Simulation summary

LaAu6In2 [Immm] / r2SCAN / DOS(EF): 0.33 per eV per atom
intermetallic CaPdSn4 [No. 11] / r2SCAN / DOS(EF): 0.43 per eV per atom
intermetallic HfRu3Al2 [No. 123] / r2SCAN / DOS(EF): 0.64 per eV per atom
FeCo3 [I4/mmm] / r2SCAN / DOS(EF): 0.61 per eV per atom
intermetallic La2Mg4RhPt [No. 38] / r2SCAN / DOS(EF): 0.58 per eV per atom
intermetallic Y2ScRu [No. 62] / r2SCAN / DOS(EF): 0.55 per eV per atom
Ti2Y2Si2C [No. 139] / r2SCAN / DOS(EF): 0.46 per eV per atom
intermetallic Tb3Ru4Al12 [No. 194] / r2SCAN / DOS(EF): 0.38 per eV per atom
Sc4SnBiO (scandium tin bismuth oxide) [No. 63] / r2SCAN / DOS(EF): 0.57 per eV per atom
CaZrFe4Si4 (calcium zirconium iron silicide) [No. 123] / r2SCAN / DOS(EF): 0.44 per eV per atom
CsInGe [P4/nmm] / r2SCAN / DOS(EF): 0.18 per eV per atom
Pd5Pt2Cu [Immm] / r2SCAN / DOS(EF): 1.54 per eV per atom
intermetallic Y4IrPd3 [No. 25] / r2SCAN / DOS(EF): 0.67 per eV per atom
YZrFe6B4 [Pmmm] / r2SCAN / DOS(EF): 0.49 per eV per atom
Pb3Pt2RhLaCa2 [No. 38] / r2SCAN / DOS(EF): 0.63 per eV per atom
intermetallic TiTa3Mo4 [No. 123] / r2SCAN / DOS(EF): 1.02 per eV per atom